Computed values

PtNiGe2 (Pmn21), (100) surface, 3.6 Å film | DFT-PBE | work function Φ: 4.9 eV
Nb2VN3(100) slab (Pmn2_1, No. 31), 5.8 Å slab | PET-MAD-S 1.6 (machine-learned potential) | surface formation energy: 3.2 J m-2
Zr2Ti3N5 (C2/m, No. 12), neutral N-site vacancy (V_N) (next to 2 Ti and 4 Zr), supercell size: 30 atoms, reference: pure elements | PET-MAD-S 1.6 (machine-learned potential) | energy of formation: 2.8 eV
RuCoNiPt2Al5 (Amm2, No. 38) | PET-OMat-S (machine-learned potential) | heat of formation: -0.8 eV per atom
ScInN2 (P4/mmm, No. 123) | PET-OMAD-S (machine-learned potential) | Debye temperature derived from elastic moduli: 609.7 K
Fe5Co2 (Fmmm, No. 69), Co-site Zn (Zn_Co), dopant: Zn, 25% | DFT (r2SCAN) | density of electronic states g(E) within roughly 0.4 eV on either side of the Fermi level: 0.569 states/eV per atom | spin polarization around the Fermi energy: -50.68 % | M_tot per cell: 31.85 Bohr magnetons | maximum local spin moment: 2.862 Bohr magnetons
NaLaHfSnO6 (I-4, No. 82) | DFT-PBEsol | heat of formation: -2.8 eV per atom
delafossite CuAlO2 (R-3m), Si substituting for Al, 1 in 7 | DFT-PBEsol | a-axis lattice constant: 2.824 Å | cell length c: 17.24 Å | doped-site bond distance d_avg, averaged over the 6 nearest neighbours: 1.809 Å | per-atom volume change ΔV/V_0: -0.082 %